{"formula": "chalcopyrite ZnSiN2", "xc": "DFT (LDA)", "remark": "without LO-TO splitting", "highest zone-center phonon [cm⁻¹]": 912}
{"formula": "pyrochlore Lu2V2O7", "xc": "MACE-MPA-0 (machine-learned potential)", "remark": "without LO-TO splitting", "highest zone-center phonon [cm⁻¹]": 644}